V$_{6}$AlSn (space group Pm$\bar{3}$) was studied in OFR2 (remark: doubtful: it includes the strain energy of another functional's geometry), where its energy of mixing from V3Sn and V3Al in the Pm-3n structure equals 4.352 meV/atom.